DFT results

Task: estimate the SG4 result for monoclinic MgPbBeSnTe4 (P2/m, No. 10).
Answer: average volume per atom 27 Å³ per atom

Q: What does GGA-PBEsol give for 3C-SiC (F-43m, No. 216) (+1.5% shear deformation between [110] and [001])?
A: The calculated E_gap is 1.2 eV.
In the lab, unstrained SiC (β (cubic, diamond-type), F-43m) shows a band gap of 2.2 eV.

Task: estimate the PET-OMat-S (machine-learned potential) result for layered perovskite Sr2TiO4 (+3% shear deformation between [100] and [001]).
Answer: E_strain 2.792 meV atom⁻¹ and τ 2.114 GPa

Task: estimate the WC result for cubic ordered Mg0.25Zn0.75Se (P-43m, No. 215).
Answer: electron effective mass 0.12 m_0

Task: estimate the r2SCAN meta-GGA result for triclinic Ag2GaBSSe3 (P1, No. 1).
Answer: calculated density 5.583 g/cm³, average nearest-neighbor distance 2.187 angstrom, length of lattice vector a 5.730 angstrom, unit cell dimension b 5.907 angstrom, lattice parameter c 6.440 angstrom and average distance from B to its 4 nearest neighbors 2.044 angstrom

Q: What does BEEF-vdW give for In2GaAlAs4 (P-4m2)?
A: The average volume per atom is 27 Å³ per atom.

Q: What does vdW-DF3-opt2 give for Mg2SiGeAs4 (I-4)?
A: The electron effective mass is 0.09 m_0.

Q: What does r2SCAN meta-GGA give for β′-MoO3 (P21/c)?
A: The min. Mo–1NN distance is 1.720 angstrom and the maximum first-shell Mo–neighbour separation r_max is 2.283 angstrom.

Q: What does BEEF-vdW give for orthorhombic La3GeS2 (Immm, No. 71)?
A: The N(E) within ~0.4 eV of EF is 0.431 states/eV per atom.

Q: What does GGA-PBEsol give for tetragonal KNaMg2Bi2 (P4mm, No. 99) (remark: doubtful: the gap is so narrow that the bands may be inverted)?
A: The electron effective mass is 0.03 m_0.

Q: What does HSE06+BSE give for triclinic YAl2ScO6 (P1, No. 1)?
A: The refractive index at 589 nm including excitonic effects is 1.992.

Q: What does optB86b-vdW give for monoclinic I4BrCl (C2, No. 5)?
A: The electron effective mass is 0.92 m_0.

Task: estimate the r2SCAN meta-GGA result for tetragonal CsKNa2Te2 (P4mm, No. 99).
Answer: average volume per atom 38 Å³ per atom

Q: What does HSE06 hybrid DFT give for LaFeMoC2 (I-4m2)?
A: The average volume per atom is 13 Å³ per atom.

Task: estimate the TM result for orthorhombic Nb5Mo (Cmmm, No. 65).
Answer: N(E) within ~0.2 eV of EF 1.266 states/eV per atom

Task: estimate the WC result for hexagonal ZrNbGaC (P-6m2, No. 187).
Answer: N(E) within ~0.2 eV of EF 0.351 states/eV per atom

Task: estimate the GGA-PBEsol result for triclinic Ba2Sr4Ni2SO7 (P-1, No. 2).
Answer: net spin moment 0.2 Bohr magnetons per atom

Q: What does rSCAN give for orthorhombic AgInSTe (I212121, No. 24)?
A: The calculated E_gap is 0.7 eV.

Q: What does GGA-PBEsol give for rhombohedral Ga6AlN7 (R3m, No. 160)?
A: The calculated Eg (direct) is 1.899 eV.

Q: What does DFT-LDA give for PdSe2 (P21/c) (+1% biaxial strain in the (001) plane)?
A: The lowest zone-centre optic mode frequency (negative when imaginary) is 54.99 cm-1.

Q: What does PET-OMat-S (machine-learned potential) give for tetragonal TiVGe (P4/nmm, No. 129)?
A: The lowest zone-centre optic mode frequency (negative when imaginary) is 117.7 cm-1.

Task: estimate the optB88-vdW result for Ti3Ag5 (Amm2).
Answer: net spin moment 0.3 Bohr magnetons per atom

Task: estimate the r2SCAN meta-GGA result for orthorhombic Zr5Ga (Cmmm, No. 65).
Answer: calculated E_gap 0.0 eV

Task: estimate the r2SCAN meta-GGA result for Sr2Sc2O5 (C2/m).
Answer: calculated Eg (direct) 4.392 eV